Relaxed structures from a DFT study of the aqueous equilibrium [Ru(NO3)2(H2O)4]⁺ ⇌ [Ru(NO3)2(OH)(H2O)3] + H⁺; ligand, in any protonation state: nitrate

They can include metastable forms and fragments. Learned potentials proposed many of the starting structures.

A dissolved species (7 H, 2 N, 10 O and 1 Ru atoms, doublet), relaxed in B3LYP-D4 in a continuum of water:
20
pbc="F F F"
Ru -0.348 -0.067 -0.023
O 1.618 -0.218 0.736
N 2.223 -1.277 1.161
O 3.377 -1.149 1.559
O 1.64 -2.373 1.162
O -0.017 1.98 0.014
N 0.308 2.738 -0.976
O 0.391 3.945 -0.759
O 0.527 2.249 -2.096
O -0.782 -2.123 0.046
O -0.969 0.174 1.938
O -2.117 0.163 -0.724
O 0.471 -0.39 -1.88
H -2.299 1.102 -0.899
H -1.577 -2.333 0.565
H -1.64 -0.461 2.247
H -0.03 -0.991 -2.459
H -0.017 -2.521 0.522
H -1.29 1.06 2.182
H 0.532 0.492 -2.317

A dissolved species (5 H, 2 N, 9 O and 1 Ru atoms, doublet), relaxed in B3LYP-D4 in a continuum of water:
17
pbc="F F F"
Ru -0.161 0.436 0.248
O 0.746 2.284 -0.117
N -0.27 2.733 -0.759
O -1.217 1.861 -0.829
O -0.335 3.831 -1.242
O 0.664 -0.168 -1.583
N 0.811 -1.385 -2.003
O 1.529 -1.562 -2.98
O 0.227 -2.313 -1.426
O -1.423 -1.234 0.393
O 1.244 -0.735 1.248
O -0.885 1.168 1.865
H -1.452 -1.624 1.285
H -1.105 0.468 2.503
H 1.71 -0.278 1.97
H 0.922 -1.576 1.62
H -1.005 -1.908 -0.195

A dissolved species (7 H, 2 N, 10 O and 1 Ru atoms, doublet), relaxed in B3LYP-D4 in a continuum of water:
20
pbc="F F F"
Ru -0.425 -0.058 0.263
O 2.106 -1.943 -0.539
N 1.593 -1.471 -1.566
O 0.54 -0.729 -1.487
O 2.053 -1.685 -2.684
O 2.191 3.1 0.034
N 1.207 2.42 -0.228
O 1.057 1.323 0.46
O 0.385 2.729 -1.096
O 0.706 -1.201 1.617
O -1.455 0.69 1.701
O -1.661 0.993 -1.083
O -1.705 -1.677 0.056
H 1.158 -0.665 2.291
H -1.15 1.801 -1.308
H -2.608 -1.472 -0.244
H -1.136 0.386 2.568
H -1.793 -2.245 0.841
H -2.478 1.303 -0.654
H 1.412 -1.599 1.056

A dissolved species (7 H, 2 N, 10 O and 1 Ru atoms, doublet), relaxed in B3LYP-D4 in a continuum of water:
20
pbc="F F F"
Ru 0.078 0.277 -0.421
O -1.705 -0.344 0.35
N -2.217 -1.537 0.259
O -1.637 -2.419 -0.385
O -3.278 -1.725 0.841
O 1.046 -0.846 1.074
N 0.989 -0.646 2.349
O 1.509 -1.486 3.077
O 0.426 0.364 2.798
O 1.95 1.014 -0.937
O -0.322 1.964 0.772
O -0.756 1.117 -1.932
O 0.496 -1.383 -1.646
H 0.247 2.728 0.576
H 0.378 -1.176 -2.59
H 2.37 0.598 -1.71
H -1.279 1.89 -1.659
H 2.002 1.976 -1.077
H -0.089 1.669 1.683
H -0.206 -2.034 -1.423

A dissolved species with 12 outer waters (31 H, 2 N, 22 O and 1 Ru atoms, doublet), relaxed in B3LYP-D4 in a continuum of water:
56
pbc="F F F"
Ru 0.699 -0.298 -0.705
O 2.065 -3.064 -1.653
N 1.693 -2.423 -2.651
O 1.165 -1.255 -2.506
O 1.806 -2.86 -3.791
O 3.151 2.866 -1.801
N 2.111 2.23 -1.674
O 2.207 1.055 -1.133
O 1.01 2.669 -2.026
O 2.125 -1.336 0.448
O 0.183 0.738 0.862
O -0.764 0.665 -1.859
O -0.585 -1.823 -0.26
H 2.987 -0.816 0.564
H -0.408 1.563 -2.029
H -1.448 -1.837 -0.782
H 0.515 0.307 1.668
H -0.83 -1.886 0.717
H -1.671 0.763 -1.425
H 2.335 -2.137 -0.075
O 1.499 3.032 1.423
H 0.892 3.635 1.877
H 0.936 2.271 1.128
O -3.164 0.747 -0.811
H -3.037 0.799 0.17
H -3.735 1.506 -1.078
O -2.89 2.607 3.658
H -2.693 3.501 3.336
H -2.334 2.508 4.447
O -4.712 2.848 -1.675
H -5.607 2.861 -1.3
H -4.338 3.711 -1.439
O 4.21 0.196 0.808
H 3.864 0.639 1.627
H 3.978 0.805 0.087
O 3.28 -5.629 -2.13
H 3.481 -5.963 -1.243
H 2.863 -4.758 -1.975
O -2.361 0.66 1.759
H -2.534 1.359 2.43
H -1.441 0.818 1.425
O 2.989 1.275 3.003
H 2.372 0.526 3.135
H 2.456 1.961 2.537
O -2.834 -1.858 -1.639
H -3.158 -0.971 -1.36
H -2.498 -1.699 -2.55
O -1.609 -0.992 -4.001
H -1.214 -0.324 -3.401
H -2.226 -0.494 -4.558
O -1.278 -1.857 2.284
H -0.421 -1.626 2.706
H -1.778 -1.009 2.266
O 1.316 -1.105 3.094
H 1.709 -1.451 2.264
H 1.674 -1.654 3.809
